First-principles data

Ti4ZrC4 [I4/m] was studied in PBEsol, where its near-Fermi-level density of states (DOS, window half-width ≈ 0.2 eV) equals 0.302 states/eV per atom.
Within rSCAN, C40 tantalum disilicide (ε_[11-20] = +2%, uniaxial) is found to have a near-Fermi-level density of states (DOS, window half-width ≈ 0.2 eV) of 0.322 states/eV per atom.